{"formula": "self-trapped holes (a peroxide at charge +2) in amorphous In-Ga-Zn oxide (In:Ga:Zn = 1:4:1)", "case": "on atoms within a few Å of an O site at the top of the valence band, originally bonded to Ga at 1.82 Å, Zn at 2.00 Å, In at 2.12 Å, Fermi level at the conduction band minimum, against the perfect film", "xc": "DFT-r2SCAN", "remark": "a learned potential made the glass; not checked against measurements, and a related check on crystals missed; a single hole may be bound too weakly; one site in one model; the holes would rather be in the valence band", "formation energy of the defect in the +1 charge state [eV]": 1.82}
{"formula": "gaseous SbMe2(NHMe)", "case": "name: dimethyl(methylamido)antimony", "xc": "r2SCAN-D4//ωB97X-D3(BJ)", "remark": "not checked against measurements; the ion is at best metastable", "adiabatic electron affinity (EA_a) [eV]": -0.51, "vertical electron detachment energy of the anion [eV]": 0.58}
{"formula": "gas-phase DEA channel TiCl3(NH3) + e⁻ → TiCl3⁻ + NH3", "xc": "CCSD(T)//ωB97X-D3(BJ)", "remark": "not checked against measurements; some of this molecule's thresholds have a large triples correction", "thermochemical onset at 0 K [eV]": -0.66}
{"formula": "loss of one H atom from adsorbed Ta(C2H5)Br4 to the surface, forming Ta(C2H4)Br4* and H*, on Al-terminated Al3Ta(110)", "xc": "optB88-vdW//rev-vdW-DF2", "remark": "this method puts whole depositions too far uphill", "ΔEr (each adsorbed species calculated separately) [eV]": 0.36}
{"formula": "MoCl5 adsorbed on clean Si(100)-(2×2), primitive cell, buckled dimers", "case": "coverage 0.85 per nm², reacted: split into MoCl3 (on Si) and 2 × Cl (on Si), 2 Mo-Cl bonds opened", "xc": "r2SCAN+rVV10", "remark": "this method missed its lab check; other products may be lower", "E_ads for reactive adsorption from the gas phase (negative if exothermic) [eV]": -5.46}
{"formula": "gaseous [Mo(OEt)4]2", "xc": "ωB97M(2)//PBE0-D3(BJ)", "remark": "a ground state's spin is unsure", "energy of the broken-symmetry singlet relative to the quintet [kJ/mol]": -31.3}
{"formula": "the reaction CNH* → CN* + H* on Cu(111)", "xc": "optB88-vdW//rev-vdW-DF2", "remark": "the same calculation in rev-vdW-DF2 missed its lab check", "activation barrier relative to the adsorbed reactant [eV]": 0.99}
{"formula": "non-crystalline Ga-Zn oxide of metal composition Ga:Zn = 1:1", "case": "O atom (bonded to 2 Ga and 2 Zn; 3.66 Å from the defect) at interstitial H (charge +1; as a hydroxyl; nearest metals Ga at 2.2 Å, Zn at 2.4 Å, Zn at 2.5 Å, Zn at 2.6 Å and Ga at 2.7 Å)", "xc": "LAK on r2SCAN geometries", "remark": "such values missed their lab check; a learned potential made the glass", "C_Q(¹⁷O) [MHz]": 3.09}
{"formula": "beta-trisilicon tetranitride", "sg": "P63/m", "case": "substitutional Pd on the Si site, total magnetic moment 3 μB for q = -1 and 2 μB for q = -2", "xc": "DD-r2SCAN", "remark": "the spin is unsure; such barriers missed their lab check, and real ones can be far lower", "Marcus-theory energy barrier to hole capture, initial charge -2 [eV]": 2.03}
{"formula": "isolated Os adatom on single-layer MoS2", "xc": "transition-state theory on r2SCAN+rVV10", "remark": "this method missed its lab check on barriers", "adatom hop rate per path along the easy diffusion direction at 25 °C [s⁻¹]": 4.2e-12, "adatom hop rate per path along the easy diffusion direction at 100 °C [s⁻¹]": 3.9e-07, "adatom hop rate per path along the easy diffusion direction at 250 °C [s⁻¹]": 0.17, "adatom hop rate per path along the easy diffusion direction at 400 °C [s⁻¹]": 240}
{"formula": "gas-phase dissociative electron attachment e⁻ + AlEt2Cl → AlEtCl⁻ + C2H5", "xc": "PBE0-D3(BJ)//ωB97X-D3(BJ)", "remark": "not checked against measurements", "thermochemical onset at 0 K [eV]": 1.66}
{"formula": "cubic indium(III) phosphide", "sg": "F-43m", "case": "substitutional O on the P site, total magnetic moment 0 μB for q = +1 and 1 μB for q = 0", "xc": "DFT-r2SCAN", "remark": "this method missed its lab check", "(+/0) defect level above the top of the valence band [eV]": 0.87, "(+/0) defect level below the bottom of the conduction band [eV]": 0.16}